Simulation summary

compound & space group & system & method & remark & result \\
\hline
Sc₄TeSe₂ & Cmcm & - & r2SCAN+rVV10 & - & elongation ratio of the Wulff shape 1.08; Wulff shape flatness 1.08; proportion of the equilibrium particle surface occupied by the dominant facet type 48 %; mean surface energy of the equilibrium morphology 0.88 J/m2; formation energy E_f of 5 nm NPs -1.239 eV atom⁻¹; Wadell sphericity of the Wulff polyhedron 0.91 \\
CdZn₃Sn₄N₈ & P4̄m2 & - & r2SCAN+rVV10 & - & formation enthalpy -0.07 eV atom⁻¹ \\
GdBi₁₁Ge₁₂Te₃₆ & P3 & - & r2SCAN+rVV10 & - & rigidity modulus 13 GPa; Young's modulus 34 GPa \\
SnGe₄O₉ & C2 & Cu interstitial defect & the study of a defect (r2SCAN, against HSE06's band edges) & - & defect formation energy for a midgap Fermi level, minimized over the allowed atomic chemical potentials 0.95 eV; Cu_i formation energy (EF at midgap, elemental Cu reference) 0.95 eV \\
MgCdBe₂S₄ & P222₁ & - & r2SCAN & - & volume per atom 18.6 Å^3/atom \\
Ti₂ZnBi(110) surface & P4/mmm & - & r2SCAN & - & workfunction 4.11 eV \\
RuAl₃Ge₂ & Pbcn & - & r2SCAN & - & volume per atom 16.3 Å^3/atom \\
La₂O₂(O₂) & P1̄ & - & r2SCAN & - & computed bandgap 3.92 eV \\
Ca₂HfO₄(001) surface & Pbca & - & r2SCAN & - & surface energy σ 1.00 J/m2 \\
Cu2O & Cmme & (010) surface & r2SCAN+U+rVV10 & - & surface energy σ 0.93 J/m2 \\
CeNi₄Si(110) surface & Cmmm & - & RPBE & on the CeNi side of (110), with the saddle 0.26 eV below the gas & RPBE activation energy for N₂ dissociation from the gas phase 0.00 eV \\
MgGa2Te4 & I-4 & - & r2SCAN & - & ion-clamped dielectric constant (r²SCAN) 7.74 \\
CeZr₂CN₂ & C2/m & - & r2SCAN & - & magnetization M 0.00 Bohr magnetons per atom \\
Y3O3BrF2 & P-3m1 & - & r2SCAN+rVV10 & - & formation enthalpy -3.88 eV atom⁻¹ \\
Hf2TiO3N2 & Cmc21 & (100) surface & r2SCAN & - & surface energy σ 1.12 J/m2 \\
MgCoIr & Cmcm & neutral vacancy on the Mg sublattice, Mg-rich conditions & PBEsol & - & formation energy 3.09 eV \\